Computed values

1. t-zirconium oxide, Ag_i: HSE06 (remark: further charges may be stable) transition level above valence band (+3/+1) 1.36 eV, transition level below conduction band (+3/+1) 4.36 eV, transition level above valence band (+1/-1) 4.96 eV, transition level below conduction band (+1/-1) 0.76 eV
2. B-type dysprosium(III) oxide, S_O, 2a (0, 0, 0): r2SCAN with HSE06 band edges (remark: further charges may be stable) zero phonon line (electron capture at charge +1) 4.71 eV, relaxation energy (electron capture at charge +1) 0.57 eV, mean phonon energy (electron capture at charge +1) 47 meV, lower bound on the Huang Rhys factor (electron capture at charge +1) 12.2, classical barrier to nonradiative capture (electron capture at charge +1) 7.44 eV, emission peak if radiative (electron capture at charge +1) 4.14 eV
3. alpha-aluminium oxide [No. 167], Ge_Al-Ge_Al: HSE06 (remark: some electrons of Ge_Al–Ge_Al(-4) may be the host's own) net spin moment (charge -4) 0 μB
4. Sr2ZnP2 [No. 36], Li_Zn: DD-RSH-CAM transition level above valence band (0/-1) 0.02 eV, transition level below conduction band (0/-1) 1.65 eV
5. YMgAlIn (In fraction 0.238) [No. 189], configurationally random alloy: r2SCAN mean nearest neighbour distances (Y–Al) 3.17 Å, mean nearest neighbour distances (Y–In) 3.21 Å, mean nearest neighbour distances (Mg–Al) 2.88 Å, mean nearest neighbour distances (Mg–In) 2.92 Å
6. BaBiO(BO3) [No. 62], diffusion of interstitial Ba, ion charge: 2, path: the easiest: r2SCAN on a learned potential's paths migration barrier 0.17 eV
7. ordered In0.2Al0.8Sb [No. 44], (010) surface, terminated by AlSb over AlSb, AlSb and AlSb, from the bulk band edges: HSE06 ionization potential 5.06 eV
8. Ag2ZnO4 [No. 88], V_O: r2SCAN with HSE06 band edges (remark: further charges may be stable; The perfect crystal gains by a distortion that a defect or a carrier set off in another calculation, so it is probably unstable at 0 K, and these numbers are for the undistorted form) transition level above valence band (+1/0) 1.10 eV, transition level below conduction band (+1/0) 1.08 eV, transition level above valence band (0/-1) 1.52 eV, transition level below conduction band (0/-1) 0.66 eV, transition level above valence band (-1/-2) 1.88 eV, transition level below conduction band (-1/-2) 0.30 eV